Calculated properties

Task: estimate the DFT (PBEsol) result for Fe2CoNi (space group Fm-3m) (at 6 GPa).
Answer: total magnetic moment per atom 1.9 μ_B/atom

Q: What does DFT (PBE) give for Sc$_3$Mn$_2$Sn$_7$ (space group No. 65)?
A: The total magnetic moment per atom is 0.3 μ_B/atom.